| formula | symmetry | case | method | remark | computed electronic band gap [eV] | experimental value |
|---|---|---|---|---|---|---|
| V4C2AsP | P-6m2 | 1 + 1 superlattice | PBEsol | - | 0.0 | - |
| HgZnSiSe4 | I-4 | - | PBE+D3(BJ)+U | - | 1.2 | - |
| PbTl2GeTe2 | - | sheet, two layers, parallel, Te over Tl | PBE+D3(BJ) | - | 0.0 | - |
| MoSe2 | - | sheet, two layers, turned 180°, Se over Mo | HSE06 | - | 1.6 | - |
| trigonal Cs$_2$PtC$_2$ | P-3m1 | - | HSE06@PBE | - | 2.0 | - |
| trigonal ordered Mo$_{0.5}$W$_{0.5}$STe | P3m1 | periodic 2/2 multilayer | HSE06@PBE | - | 0.8 | - |
| triclinic ordered YTa$_{0.5}$Nb$_{0.5}$O$_4$ | P-1 | periodic 2/2 multilayer | HSE06@PBE | doubtful: differences from other cells or methods may come from unequal k-meshes, smearings or other settings | 5.6 | - |
| wurtzite AlP | P63mc | - | GW (G0W0 from PBE) | - | 2.8 | AlP (phase not stated): band gap = 2.5 eV (indirect, at low temperature) |
| trigonal YSc$_2$N$_3$ | P-3m1 | - | LDA | - | 0.0 | - |
| CoCl$_2$ | - | two-dimensional structure, parallel-stacked bilayer, Cl on top of Cl | PBEsol | doubtful: the gap is so narrow that the bands may be crossed or inverted | 0.0 | - |
| hexagonal LiMg | P-6m2 | periodic 3/3 multilayer | LAK | - | 0.0 | - |
| trigonal VSnS$_4$ | P-3m1 | - | PBE | - | 0.0 | - |
| IrPt | P-6m2 | 3 + 3 superlattice | PBE | - | 0.0 | - |
| WS$_2$ | - | two-dimensional structure, double layer, interlayer rotation 180°, S at the W top site | HSE06 | - | 2.0 | - |
| trigonal ordered Mo$_{0.5}$W$_{0.5}$Se$_{1.5}$Te$_{0.5}$ | P3m1 | periodic 2/2 multilayer | HSE06@PBE | - | 1.0 | - |
| LiScSeS | P-6m2 | 1 + 1 superlattice | PBE | - | 0.8 | - |